{"compound": "alpha-quartz GeO2", "space_group": "P3_121", "system": "F atom occupying an O lattice site, spin magnetic moments of 1 and 0 μB in charge states 0 and -1, respectively, metastable in charge state 0", "method": "HISS", "remark": "one charge is never the lowest (negative U); it has rearranged away from the named sites; such values missed their lab check", "vertical photoionization energy (electron release from charge -1) [eV]": 5.01, "vertical emission energy if radiative (hole capture at charge -1) [eV]": 1.90}